Calculations on Ba2SrMgTe2S3 (space group P21/m) with hybrid DFT (HSE06) yield a computed bandgap of 0.64 eV.
Calculations on ZrHf₃O₈ (space group No. 111) with hybrid DFT (HSE06) yield a computed bandgap of 6.13 eV.